Calculated properties

G₀W₀@r2SCAN (with r2SCAN's spin-orbit coupling added) gives CaCd(CO3)2 (R-3) a smallest direct bandgap in single-shot GW (G₀W₀) with spin–orbit effects of 7.58 eV and a calculated direct QP gap minus fundamental QP gap (G_0W_0, SOC included) of 0.88 eV.
G₀W₀@r2SCAN (with r2SCAN's spin-orbit coupling added) predicts that B2AsP (I-42d, #122) has a smallest direct bandgap in single-shot GW (G₀W₀) with spin–orbit effects of 2.20 eV and a calculated direct QP gap minus fundamental QP gap (G_0W_0, SOC included) of 0.20 eV.
G₀W₀@r2SCAN (with r2SCAN's spin-orbit coupling added) predicts that BaBi2O4 (C2/m, #12) has a smallest direct bandgap in single-shot GW (G₀W₀) with spin–orbit effects of 4.40 eV and a calculated direct QP gap minus fundamental QP gap (G_0W_0, SOC included) of 0.08 eV.